Simulation summary

monoclinic ZrO2 (P21/c), C on O's site next to Mg on Zr's site, charge 0, spin 1, on the O site with 3 Zr at a mean 2.09 Å, about C1 symmetry, nucleus: Zr with 6 O at 2.04 to 2.32 Å and 1 C at 2.52 Å, 2.52 Å from the atom with the most spin
functional: PBEsol on HSE06 geometries
remark: the isotropic part is numerically unsure by about 3 MHz; the isotropic part lacks core polarization
isotropic ⁹¹Zr HFCC: -28.3 MHz